First-principles data

At the r2SCAN level, Co4RhVS8 in #160 shows a mean density of states in a window of roughly ±0.4 eV centred on EF of 0.615 states/eV per atom.